Crystal & System & Theory & Remark & Result \\
\hline
MoCl$_4$ on a tetragonal MoSi$_2$(110) surface terminated by both Mo and Si atoms & - & detailed balance with unit sticking on optB88-vdW//rev-vdW-DF2 & the same calculation in rev-vdW-DF2 missed its lab check on binding energies & log10 k$_{des}$ (s⁻¹) at 200 °C -33.7; log10 k$_{des}$ (s⁻¹) at 300 °C -24.6; log10 k$_{des}$ (s⁻¹) at 400 °C -18.3 \\
adsorbed Al(Me-amd)(C$_2$H$_5$)$_2$ on the aluminum-terminated (100) face of RuAl & Me-amd: N,N'-dimethylacetamidinate & detailed balance with unit sticking on r²SCAN+rVV10//rev-vdW-DF2 & the same calculation in rev-vdW-DF2 missed its lab check on binding energies & log10 k$_{des}$ (s⁻¹) at 200 °C 0.1 \\